Within GGA-PBEsol, Ta2NbSbO10 (Cm) is found to have a density of 6.336 g/cm³, a mean distance to the nearest neighbour of 1.922 Å, a lattice constant a of 7.720 Å, a lattice constant b of 7.682 Å, a lattice constant c of 6.827 Å and a β of the conventional cell of 107.5 °. BaGd2Te3 (C2/m) was studied in GGA-PBEsol, where its density equals 7.099 g/cm³, its mean distance to the nearest neighbour equals 3.147 Å, its lattice constant a equals 7.763 Å, its lattice constant b equals 4.473 Å, its lattice constant c equals 11.25 Å and its β of the conventional cell equals 90.07 °.